DFT results

Formula & Symmetry & Case & Method & Result \\
\hline
zinc-blende Ge$_{0.5}$Si$_{0.5}$ & - & fluorine at an interstitial site & r²SCAN & distance from the F atom to its nearest neighbour, Si (charge +1) 1.71 Å \\
α-quartz SiO2 & P3221 & interstitial F & DD-RSH-CAM & distance from the F atom to its nearest neighbour, Si (charge 0) 1.56 Å; distance from the F atom to its nearest neighbour, Si (charge -1) 1.69 Å \\
ordered Ge$_{0.25}$Si$_{0.75}$ & No. 115 & substitutional fluorine impurity at the germanium site, chemically ordered alloy & HSE06 & distance from the F atom to its nearest neighbour, Si (charge +1) 1.72 Å; displacement of the F atom from the lattice site (charge +1) 1.17 Å; distance from the F atom to its nearest neighbour, Si (charge 0) 1.65 Å; displacement of the F atom from the lattice site (charge 0) 1.12 Å; distance from the F atom to its nearest neighbour, Si (charge -1) 1.64 Å; displacement of the F atom from the lattice site (charge -1) 1.10 Å \\